Within DFT-r2SCAN, NpPt2Si2 (space group P4/nmm) (remark: the magnetic order is undecided) is found to have a magnetization M of 0.00 μB/atom.
Within DFT-r2SCAN, CaS4SiSr (space group #62) is found to have a magnetization M of 0.00 μB/atom.
Al4As4GeO18 (space group #35) was studied in DFT-r2SCAN, where its magnetization M equals 0.00 μB/atom.
Within DFT-r2SCAN, PbRh4SnTh4 (space group #83) is found to have a magnetization M of 0.00 μB/atom.